DFT results

* titanium orthosilicate(010) surface in Cmmm, orthorhombic, 9.4 Å film: DFT (PBEsol) surface energy 1.27 J/m^2
* FeB-type HfSi in Pnma, (100) surface, 10.2 Å film: PET-MAD-S 1.6 (machine-learned potential) surface energy 2.74 J/m^2
* ZnSnCTe in R3m, (11-20) surface, 7.6 Å film: PBE+D3 (remark: doubtful: it includes the strain energy of another functional's geometry) surface energy 0.71 J/m^2
* Hf1 N3 Nb1 Zr1(010) surface in Imm2, orthorhombic, 4.5 Å film: PET-MAD-S 1.6 (machine-learned potential) surface energy 1.37 J/m^2
* pyrite-type platinum diantimonide(001) surface, 12.9 Å film: r2SCAN meta-GGA (remark: doubtful: it includes the strain energy of another functional's geometry) surface energy 0.87 J/m^2
* As1 Ga2 In1 Sb2(11$\bar{2}$0) surface in P3m1, trigonal, 6.6 Å film: DFT (PBE) surface energy 0.38 J/m^2
* Ga1 Li2(010) surface in Cmcm, orthorhombic, 9.4 Å film: PET-OMAD-S (machine-learned potential) surface energy 1.20 J/m^2
* B2 RuTi in Pm-3m, (110) surface, 12.9 Å film: DFT (PBEsol) surface energy 2.84 J/m^2
* Al1 As1 In1 Sb1(11$\bar{2}$0) surface in R3m, rhombohedral, 3.9 Å film: DFT-LDA (remark: doubtful: it includes the strain energy of another functional's geometry) surface energy 0.40 J/m^2
* Al3 Ta1 Ti2(110) surface in Pmmm, orthorhombic, 6.9 Å film: optB86b-vdW (remark: doubtful: it includes the strain energy of another functional's geometry) surface energy 2.01 J/m^2
* Ge1 Si1 Ti2(100) surface in C2/m, monoclinic, 6.5 Å film: DFT-LDA (remark: doubtful: it includes the strain energy of another functional's geometry) surface energy 1.30 J/m^2
* Sr4As2O in I4/mmm, (100) surface, 12.0 Å film: DFT (PBEsol) surface energy 0.81 J/m^2
* C11b FeAl$_{2}$(110) surface, 10.5 Å film: DFT (PBE) (remark: doubtful: it includes the strain energy of another functional's geometry) surface energy 1.88 J/m^2
* L12 Au$_{3}$Cu(111) surface, 4.6 Å film: PET-MAD-S 1.6 (machine-learned potential) surface energy 0.91 J/m^2
* In1 La1 Pt1(10$\bar{1}$0) surface in P$\bar{6}$2m, hexagonal, 13.2 Å film: DFT (PBEsol) surface energy 1.23 J/m^2
* Ag1 Sn2(110) surface in I4/mmm, tetragonal, 4.6 Å film: PET-MAD-S 1.6 (machine-learned potential) surface energy 0.41 J/m^2
* O2 S1 Te1 Zr2(100) surface in P2$_{1}$, monoclinic, 5.8 Å film: DFT (PBE) (remark: doubtful: it includes the strain energy of another functional's geometry) surface energy 0.69 J/m^2
* Cu2NiSn in P21/m, (010) surface, 6.4 Å film: SevenNet-0 (machine-learned potential) surface energy 0.91 J/m^2
* S1 Te2 Zn3(010) surface in Cm, monoclinic, 12.6 Å film: Stillinger-Weber (force field) surface energy 0.83 J/m^2
* C1 Ge1 Si1 Sn1(11$\bar{2}$0) surface in R3m, rhombohedral, 5.6 Å film: DFT (PBEsol) surface energy 1.23 J/m^2
* tantalum mononitride(10$\bar{1}$0) surface in P6$_{3}$/mmc, hexagonal, 7.6 Å film: PET-OMat-S (machine-learned potential) surface energy 1.68 J/m^2
* As4 In5 Sb1(11$\bar{2}$0) surface in R3m, rhombohedral, 8.7 Å film: PET-OMAD-S+D3(BJ) (machine-learned potential) surface energy 0.71 J/m^2
* As1 Bi1 Ga1 In1(11$\bar{2}$0) surface in R3m, rhombohedral, 8.8 Å film: PET-OMat-S (machine-learned potential) surface energy 0.35 J/m^2
* tantalum tetratelluride(110) surface in P4/mcc, tetragonal, 9.4 Å film: DFT (PBEsol) (remark: doubtful: it includes the strain energy of another functional's geometry) surface energy 0.21 J/m^2